Crystal	Case	Functional	Remark	Result
an O vacancy near the interface of amorphous Al2O3 on amorphous InGaZn4O7	3.9 Å into the amorphous Al2O3 from interface 2, at a site bonded to 4 Al	TASK	one site in one model; one charge is only metastable; a nearby site is lower; a lower state of another sort isn't counted; a lower structure may be missing; the same calculation in HSE06 missed its lab check	(+2/+1) charge transition level above the a-InGaZn4O7 VBM 3.33 eV; (+2/0) charge transition level above the a-InGaZn4O7 VBM 3.12 eV
an O vacancy with 2 N in place of 2 O beside it near the interface of amorphous HfO2 on amorphous InGaZn4O7	0.2 Å into the amorphous HfO2 from interface 1	TASK	one site in one model; the glass itself may hold the carrier; the defect moves or rebonds away from this site; the same calculation in HSE06 missed its lab check	(+4/+1) charge transition level above the a-InGaZn4O7 VBM 1.46 eV; (+1/0) charge transition level above the a-InGaZn4O7 VBM 1.70 eV